* S-substituted wurtzite ZnO(10-10) (6.0 O per nm² replaced, starting from the bare surface), reaction O(surface) + 1/2 S2(g) → S(surface) + 1/2 O2(g), in-plane supercell area: 1.34 nm2: rev-vdW-DF2//r²SCAN+rVV10 (remark: not checked against measurements) coverage-averaged reaction energy, 0 → this coverage 0.75 eV
* hydroxylated m-HfO$_{2}$ (001) surface, bridging OH density 7.6 nm⁻², following replacement of 3.8 OH nm⁻² by F, reaction OH(surface) + HF(g) → F(surface) + H2O(g), in-plane supercell area: 1.05 nm2: rev-vdW-DF2//r²SCAN+rVV10 (remark: not checked against measurements) coverage-averaged reaction energy, 0 → this coverage -0.42 eV, average reaction energy from 1.9 per nm² to this coverage -0.41 eV
* Si(111)-H surface with 3.5 nm⁻² of additional adsorbed H on top of one H per top Si atom, reaction H(g) → H(surface), in-plane supercell area: 1.15 nm2: RPBE//r²SCAN+rVV10 (remark: r2SCAN+rVV10 missed its lab check on metals; a rebuilt layer, which a real surface needn't reach) coverage-averaged reaction energy, 0 → this coverage -1.95 eV
* Cl-covered Al(100) at a coverage of 0.8 Cl atoms/nm², starting from the clean surface, reaction Cl(g) → Cl(surface), in-plane supercell area: 1.27 nm2: r²SCAN+rVV10 (remark: this method missed its lab check) coverage-averaged reaction energy, 0 → this coverage -3.52 eV
* initially bare Ru(0001), after adsorbing 7.9 O per nm², reaction H2O(g) → O(surface) + H2(g), 0.76 nm² cell: rev-vdW-DF2//r²SCAN+rVV10 (remark: r2SCAN+rVV10 missed its lab check) coverage-averaged reaction energy, 0 → this coverage -0.39 eV
* rearranged OH-terminated amorphous Al$_{2}$O$_{3}$ with 3.6 OH/nm² replaced by F, reaction OH(surface) + HF(g) → F(surface) + H2O(g), in-plane supercell area: 1.11 nm2: r²SCAN+rVV10 (remark: not checked against measurements; a rebuilt layer, which a real surface needn't reach; one patch of a glass that a learned potential made) coverage-averaged reaction energy, 0 → this coverage -0.53 eV, average reaction energy from 1.8 per nm² to this coverage -0.55 eV
* TaN(100) slab (cubic polymorph), initially bare, with Cl surface coverage of 2.6 atoms per square nanometre, reaction Cl(g) → Cl(surface), in-plane supercell area: 0.77 nm2: RPBE//r²SCAN+rVV10 (remark: not checked against measurements; the starting surface has a lower form) coverage-averaged reaction energy, 0 → this coverage -3.74 eV
* a-TiO$_{2}$(101) (a = anatase), initially bare, with 7.8 O per nm² each replaced by 2 F, reaction O(surface) + F2(g) → 2 F(surface) + 1/2 O2(g), in-plane supercell area: 1.16 nm2: HSE06//r²SCAN+rVV10 (remark: not checked against measurements; a rebuilt layer, which a real surface needn't reach) coverage-averaged reaction energy, 0 → this coverage -4.29 eV
* initially bare Pt(110), after adsorbing 9.2 Cl per nm², reaction Cl(g) → Cl(surface), 0.87 nm² cell: r²SCAN+rVV10 (remark: this method missed its lab check; its electronic state is in doubt; r2SCAN+rVV10's magnetism here may be an artefact) coverage-averaged reaction energy, 0 → this coverage -3.04 eV
* initially bare Ag(111), after adsorbing 4.6 Cl per nm², reaction 1/2 Cl2(g) → Cl(surface), 0.86 nm² cell: rev-vdW-DF2//r²SCAN+rVV10 (remark: r2SCAN+rVV10 missed its lab check) coverage-averaged reaction energy, 0 → this coverage -1.68 eV, average reaction energy from 3.5 per nm² to this coverage -1.68 eV
* initially clean bixbyite In$_{2}$O$_{3}$(111) with 6.8 O atoms per nm² each replaced by 2 Br, reaction O(surface) + Br2(g) → 2 Br(surface) + 1/2 O2(g), in-plane supercell area: 1.78 nm2: RPBE//r²SCAN+rVV10 (remark: not checked against measurements; a rebuilt layer, which a real surface needn't reach) coverage-averaged reaction energy, 0 → this coverage 0.13 eV
* clean (110) surface of rutile-phase SnO$_{2}$ following HCl adsorption to a coverage of 0.8 molecules/nm², reaction HCl(g) → HCl(surface, split or whole), in-plane supercell area: 1.29 nm2: r²SCAN+rVV10 (remark: not checked against measurements; sensitive to the slab's thickness) coverage-averaged reaction energy, 0 → this coverage -2.47 eV
* H-covered Cu(111) at a coverage of 1.5 H atoms/nm², starting from the clean surface, reaction H(g) → H(surface), in-plane supercell area: 0.66 nm2: RPBE//r²SCAN+rVV10 (remark: r2SCAN+rVV10 missed its lab check) coverage-averaged reaction energy, 0 → this coverage -2.34 eV
* 4H-SiC(0001), with one H on each top Si atom, after replacing 9.2 H per nm² by F, reaction H(surface) + 1/2 F2(g) → F(surface) + 1/2 H2(g), in-plane supercell area: 0.98 nm2: HSE06//r²SCAN+rVV10 (remark: r2SCAN+rVV10 missed its lab check on metals; a rebuilt layer, which a real surface needn't reach; on the hexagonally stacked one of this polytype's two terraces) coverage-averaged reaction energy, 0 → this coverage -4.04 eV
* initially bare AlN(10-10), after adsorbing 6.5 Cl per nm², reaction Cl(g) → Cl(surface), 0.93 nm² cell: r²SCAN+rVV10 (remark: not checked against measurements; a rebuilt layer, which a real surface needn't reach) coverage-averaged reaction energy, 0 → this coverage -3.66 eV
* F/TiN(100) with 16.8 F atoms nm⁻² adsorbed on the originally clean surface, reaction HF(g) → F(surface) + 1/2 H2(g), in-plane supercell area: 0.71 nm2: r²SCAN+rVV10 (remark: not checked against measurements; a rebuilt layer, which a real surface needn't reach; the slab may be too thin) coverage-averaged reaction energy, 0 → this coverage -1.21 eV
* initially clean monoclinic ZrO$_{2}$(-111) with 1.5 × 10¹⁴ O atoms per cm² replaced, each by 2 Br atoms, reaction O(surface) + 2 HBr(g) → 2 Br(surface) + H2O(g), in-plane supercell area: 1.33 nm2: HSE06//r²SCAN+rVV10 (remark: not checked against measurements) coverage-averaged reaction energy, 0 → this coverage -2.00 eV, average reaction energy from 0.8 per nm² to this coverage -1.87 eV
* Cl/InP(110) with 1.4 Cl atoms nm⁻² adsorbed on the originally clean surface, reaction 1/2 Cl2(g) → Cl(surface), in-plane supercell area: 1.47 nm2: HSE06//r²SCAN+rVV10 (remark: r2SCAN+rVV10 missed its lab check on metals) coverage-averaged reaction energy, 0 → this coverage -1.49 eV
* Si0.5Ge0.5(100), with OH on each dimer's Si and H on its Ge, on alternate sides of the row, after replacing 3.3 OH per nm² by F, reaction OH(surface) + HF(g) → F(surface) + H2O(g), in-plane supercell area: 1.23 nm2: rev-vdW-DF2//r²SCAN+rVV10 (remark: r2SCAN+rVV10 missed its lab check on metals; one random arrangement of the alloy) coverage-averaged reaction energy, 0 → this coverage -0.38 eV, average reaction energy from 2.4 per nm² to this coverage -0.36 eV
* otherwise clean (10-10) surface of β-Si$_{3}$N$_{4}$ at an adsorbed HF coverage of 6.8 nm⁻², reaction HF(g) → HF(surface, split or whole), in-plane supercell area: 1.32 nm2: r²SCAN+rVV10 (remark: not checked against measurements; a rebuilt layer, which a real surface needn't reach) coverage-averaged reaction energy, 0 → this coverage -3.46 eV, average reaction energy from 4.5 per nm² to this coverage -0.99 eV
* Ge(111), H-capped at every top Ge atom, with I in place of 2.4 H per nm², reaction H(surface) + HI(g) → I(surface) + H2(g), in-plane supercell area: 1.25 nm2: r²SCAN+rVV10 (remark: this method missed its lab check on metals) coverage-averaged reaction energy, 0 → this coverage -1.06 eV, average reaction energy from 0.8 per nm² to this coverage -1.06 eV
* F/NiAl(110) with 1.1 F atoms nm⁻² adsorbed on the originally clean surface, reaction 1/2 F2(g) → F(surface), in-plane supercell area: 0.92 nm2: r²SCAN+rVV10 (remark: this method missed its lab check) coverage-averaged reaction energy, 0 → this coverage -3.80 eV
* rearranged form of bare C54-TiSi2(001), after adsorbing 23.0 H per nm², reaction 1/2 H2(g) → H(surface), in-plane supercell area: 1.57 nm2: RPBE//r²SCAN+rVV10 (remark: not checked against measurements; a rebuilt layer, which a real surface needn't reach) coverage-averaged reaction energy, 0 → this coverage 0.02 eV, average reaction energy from 15.3 per nm² to this coverage 0.03 eV
* F/GaN(10-10) with 18.3 F atoms nm⁻² adsorbed on the originally clean surface, reaction HF(g) → F(surface) + 1/2 H2(g), in-plane supercell area: 0.99 nm2: HSE06//r²SCAN+rVV10 (remark: not checked against measurements; a rebuilt layer, which a real surface needn't reach) coverage-averaged reaction energy, 0 → this coverage -0.23 eV